First-principles data

A surface Ti atom (bonded to 5 N, and to N of the adsorbate; 0.1 Å below the adsorbate-free surface's top heavy atom) beside intact adsorbed NH3 on pristine TiN(100) (coverage 0.86 per nm²) was studied in PBEsol ΔSCF on r2SCAN+rVV10 geometries (remark: its lab check passed, but had no case like this), where its ΔBE(Ti 2p3/2) vs. the substrate peak equals 0.11 eV.
A surface Ti atom (bonded to 8 Si, and to F of the adsorbate; 0.1 Å above the adsorbate-free surface's top heavy atom; one of 2 alike) beside intact adsorbed BF3 on clean C54-TiSi2(001) (coverage 0.64 per nm²) was studied in r2SCAN ΔSCF on r2SCAN+rVV10 geometries (remark: its lab check passed, but had no case like this; the thin slab distorts; the surface is metastable, as it has a lower form), where its ΔBE(Ti 2p3/2) vs. the substrate peak equals 0.78 eV, its Ti 2p3/2 initial-state shift vs. the substrate line equals 1.17 eV and its Ti 2p3/2 final-state shift vs. the substrate line equals -0.39 eV.